Calculated properties

polar orthorhombic (Pca21) HfO2 with Al on 3.12% of the cation sites and H on 1.56% of the anion sites, zero external stress, one Hf31AlO63H SQS supercell, one domain, index 1 for the long axis and 3 for the polar axis, pointing along P relative to fluorite by HSE06 (remark: not checked against measurements) -> stiffness coefficient C44 98 GPa, stiffness coefficient C55 83 GPa, stiffness coefficient C66 129 GPa
polar orthorhombic (Pca21) Hf0.5Zr0.5O2 with Na on 6.25% of the cation sites and compensating vacancies on 4.69% of the O sites, stress-free, one quasi-random Hf15Zr15Na2O61 cell, single domain, axis 1 the long one and 3 along the polarization as counted from fluorite by HSE06 (remark: not checked against measurements) -> stiffness coefficient C44 67 GPa, stiffness coefficient C55 58 GPa, stiffness coefficient C66 79 GPa